DFT results

WC predicts that Hf$_{3}$PtCu$_{2}$Zn$_{3}$ (P$\bar{6}$2m) has a density of states within about 0.2 eV of the Fermi level of 0.826 states/eV per atom.
rigid-ion Morse (force field) predicts that Sr$_{3}$MgO$_{4}$ (Pm$\bar{3}$m) has a volume of 16 Å³ per atom.
r2SCAN gives Rh$_{4}$Ni$_{3}$PtGe$_{4}$ (P$\bar{4}$3m) (at 12 GPa) a theoretical band gap of 0.0 eV.
r2SCAN predicts that CaInAlSe4 (I-4) (+2% biaxial strain in the (100) plane) has a volume of 30 Å³ per atom.